When O vacancy near the amorphous SiO$_2$/amorphous InGaZnO$_4$ interface (0.8 Å into the amorphous InGaZnO4 from interface 1, total charge 0, reaction: among the atoms of the O vacancy + H2, a step that breaks Ga-H, In-O, In-O, In-Si and O-H and forms Ga-H, In-O, In-O and Si-H) is calculated with HISS (remark: one path at one site in one model; a more direct path may be much lower; not checked against measurements), the forward barrier is 1.58 eV and the reverse barrier is 1.92 eV.
When a Si dangling bond (backed by two Si and one O) near the interface of HfO2/nitrided SiO2 on Si(001) (0.4 Å into the Si from interface 1, the upper (001) face of Si against SiO2, total charge 0, reaction: Si• + H2 → Si-H + H) is calculated with RPBE (remark: one path at one site in one model; the released atom ends up bonded, not free; the same calculation in HSE06 missed its lab check), the forward barrier is 0.94 eV.
We ran HISS on a dangling bond of Ge3≡Ge• type near the Ge(001)/GeO$_2$ interface (1.5 Å into the Ge from interface 2, total charge +1, reaction: Ge-H → bare Ge + H in a nearby bond) (remark: one path at one site in one model; more than one step, with one saddle converged; a carrier stays in the bands, so the reacting atoms have another charge; not checked against measurements) and found that its forward barrier is 2.03 eV.
When O vacancy near the amorphous Al$_2$O$_3$/amorphous InGa$_3$Zn$_2$O$_8$ interface (2.0 Å into the amorphous Al2O3 from interface 1, total charge +2, reaction: H in the O vacancy + H on a nearby anion → the vacancy + H2) is calculated with HISS (remark: one path at one site in one model; not checked against measurements), the forward barrier is 1.84 eV, the reverse barrier is 0.63 eV and the reaction energy (final less initial state) is 1.21 eV.
We ran r²SCAN on an O vacancy near the interface of amorphous Al2O3 on amorphous InGaZnO4 (6.4 Å into the amorphous InGaZnO4 from interface 1, total charge +1, reaction: H in the O vacancy → the vacancy + H on a nearby anion) (remark: one path at one site in one model; may include a change elsewhere in the stack; not checked against measurements) and found that its forward barrier is 0.89 eV.
We ran HSE on a dangling bond on an As atom bonded to three Ga, near the HfO$_2$–GaAs(110) interface (1.2 Å into the GaAs from interface 2, the lower (110) face of GaAs against HfO2, total charge +1, reaction: among the atoms of As-H + H on an anion, a step that breaks As-H and O-H and forms As-H and As-H) (remark: one path at one site in one model; a more direct path may be much lower; not checked against measurements) and found that its forward barrier is 1.59 eV.
When a regular O atom near the interface of amorphous Al2O3 on bixbyite In2O3(001) (1.2 Å into the amorphous Al2O3 from interface 1, total charge +1, reaction: O-H → H on another O, sought towards the channel's middle) is calculated with r²SCAN (remark: one path at one site in one model; not checked against measurements), the forward barrier is 1.17 eV.
When a dangling bond on a Si atom with two Si-Ge bonds and one Si-Si bond near the interface of a HfO$_2$/SiO$_2$ gate stack on Si$_{0.75}$Ge$_{0.25}$(001) pseudomorphically strained to Si (0.6 Å into the Si0.75Ge0.25 from interface 4, the lower (001) face of Si0.75Ge0.25 against SiO2, total charge 0, reaction: Si• + HCl → Si-Cl + H) is calculated with HSE (remark: one path at one site in one model; a route with other bond changes is lower; the released atom ends up bonded, not free; not checked against measurements), the forward barrier is 0.52 eV and the reverse barrier is 0.86 eV.
We ran r2SCAN+rVV10 on a near-interface Si dangling bond with three O neighbours in SiO$_2$/Si(001) (model 2) (2.6 Å into the amorphous SiO2 from interface 1, total charge 0, reaction: Si• + H2 → Si-H + H) (remark: one path at one site in one model; the reactants have a lower arrangement; the same calculation in HSE06 missed its lab check) and found that its forward barrier is 0.40 eV.
When a Si_3≡Si• centre near the interface of SiO$_2$ on Si$_{0.75}$Ge$_{0.25}$(001) strained to Si (0.8 Å into the Si0.75Ge0.25 from interface 2, total charge 0, reaction: Si-H → bare Si + H on a nearby anion) is calculated with HISS (remark: one path at one site in one model; the same calculation in HSE06 missed its lab check), the forward barrier is 3.06 eV, the reverse barrier is 0.14 eV and the reaction energy (final less initial state) is 2.92 eV.
When an N dangling bond (backed by two Si) near the interface of Si3N4 on Si(001) (0.1 Å into the amorphous Si3N4 from interface 1, total charge 0, reaction: N-H → bare N + H in a nearby bond) is calculated with RPBE (remark: one path at one site in one model; not checked against measurements), the forward barrier is 2.23 eV, the reverse barrier is 0.55 eV and the reaction energy (final less initial state) is 1.68 eV.
We ran HSE on ordinary oxygen site in the vicinity of the interface of amorphous Al$_2$O$_3$ on amorphous InGaZn$_4$O$_7$ (3.7 Å into the amorphous InGaZn4O7 from interface 1, total charge +1, reaction: O-H → H on another O, sought towards the channel's middle) (remark: one path at one site in one model; the reactants have a lower arrangement; not checked against measurements) and found that its forward barrier is 0.24 eV and its reaction energy (final less initial state) is 0.08 eV.